Task: estimate the HSE06@PBE result for MgPbSSe(11-20) surface [R3m] (6.0 Å film).
Answer: electron affinity 3.4 eV

Q: What does PBEsol give for Si5C3(010) surface [Cm] (6.4 Å film)?
A: The mean distance to the nearest neighbour is 1.794 Å, the distance between the film's outermost nuclei is 6.356 Å and the shortest distance between two atoms is 1.411 Å.

When TiO2 (phase not stated) is measured, the electron affinity is 4.8 eV (single crystal, (110) face, derived from measured work function minus bulk Fermi level depth, UPS and conductivity).
Task: estimate the HSE06 result for the (110) surface of TiO2(B) [C2/m] (10.6 Å film).
Answer: electron affinity 3.9 eV

Q: What does PBEsol give for B2 CdCa(110) surface [Pm-3m] (13.3 Å film)?
A: The mean distance to the nearest neighbour is 3.207 Å, the distance between the film's outermost nuclei is 10.79 Å and the shortest distance between two atoms is 3.146 Å.